First-principles data

## a-SiO<sub>2</sub> slab with 4.1 surface OH per nm², reaction CoCp(CO)2 → Co(C5H5)(CO)* + CO (CoCp(CO)2 = dicarbonyl(cyclopentadienyl)cobalt) at a full inhibitor layer of bis(dimethylamino)dimethylsilane (bound by SiMe2(NMe2)2 + H* → SiC4H12N* + C2H7N; 2.1 per nm²), less one molecule per cell,, 1.45 nm² cell
ωB97M-V//r²SCAN+rVV10 results
remark: not checked against measurements; one patch of a glass that a learned potential made; the reference layer relaxed to a lower form; the slab has a lower form
apparent activation energy relative to the separated reactants: 1.00 eV
activation barrier from the adsorbed state: 1.72 eV
transition-state destabilization by the inhibitor (positive if raised), inhibited minus uninhibited surface at their respective best sites: 0.07 eV
reaction energy from the separated reactants to the adsorbed products: 0.82 eV
overall reaction energy, separated reactants to separated products: 1.03 eV

## a-HfO<sub>2</sub> slab with 6.7 surface OH per nm², reaction [C2H3O2]* + HfCpCl3 → Cl* + [C2H3O2]Hf(C5H5)Cl2* (HfCpCl3 = trichloro(cyclopentadienyl)hafnium) at a full inhibitor layer of acetic acid (bound by AcOH + OH* → C2H3O2* + H2O; 6.7 per nm²), less one molecule per cell,, 1.19 nm² cell
r²SCAN+rVV10 results
remark: not checked against measurements; an unconfirmed saddle; one patch of a glass that a learned potential made; other bonds change too
apparent activation energy relative to the separated reactants: 0.07 eV
activation barrier from the adsorbed state: 1.21 eV

## bare W(110) surface, reaction [C4H9S]* + Ta(NtBu)(NMe2)3 → NMe2* + [C4H9S]Ta(NtBu)(NMe2)2 (Ta(NtBu)(NMe2)3 = (tert-butylimido)tris(dimethylamido)tantalum) at a full inhibitor layer of butanethiol (bound by BuSH → C4H9S* + ½ H2; 6.1 per nm²), less one molecule per cell,, 1.48 nm² cell
optB88-vdW//r²SCAN+rVV10 results
remark: not checked against measurements; from a constrained structure, not a true saddle; the reference layer relaxed to a lower form
apparent activation energy relative to the separated reactants: 5.29 eV
activation barrier from the adsorbed state: 6.26 eV

## bare TiN(100), reaction [C6H6O3P]* + Ru(tmm)(CO)3 → [C6H6O3P]Ru(tmm)(CO)2* + CO (Ru(tmm)(CO)3 = tricarbonyl(trimethylenemethane)ruthenium) at a full inhibitor layer of phenylphosphonic acid (bound by PhPO3H2 → PC6H6O3* + ½ H2; 4.5 per nm²), less one molecule per cell,, 1.78 nm² cell
rev-vdW-DF2//r²SCAN+rVV10 results
remark: not checked against measurements; a higher saddle may lie on the way
apparent activation energy relative to the separated reactants: 2.62 eV
activation barrier from the adsorbed state: 3.10 eV

## bare Ru(10-10) surface, reaction Ru(EtCp)2 → C14H17Ru* + H* (by C-H scission; Ru(EtCp)2 = bis(ethylcyclopentadienyl)ruthenium) at a full inhibitor layer of aniline (bound by aniline → C6H6N* + ½ H2; 3.3 per nm²), less one molecule per cell,, 0.92 nm² cell
r²SCAN+rVV10 results
remark: not checked against measurements; r2SCAN+rVV10's magnetism here may be an artefact
apparent activation energy relative to the separated reactants: -0.95 eV
transition-state destabilization by the inhibitor (positive if raised), inhibited minus uninhibited surface at their respective best sites: 2.55 eV
reaction energy from the separated reactants to the adsorbed products: -1.54 eV

## bare Cu(111) surface, reaction [C4H9S]* + AlEt3 → Et* + [C4H9S]AlEt2 (AlEt3 = triethylaluminium) at a full inhibitor layer of butanethiol (bound by BuSH → C4H9S* + ½ H2; 6.1 per nm²), 1.48 nm² cell
rev-vdW-DF2//r²SCAN+rVV10 results
remark: not checked against measurements; a higher saddle may lie on the way; a surface atom is drawn up, over an unknown barrier; an inhibitor lifts off the surface, over an unknown barrier; an unconfirmed saddle
apparent activation energy relative to the separated reactants: 1.52 eV
activation barrier from the adsorbed state: 1.98 eV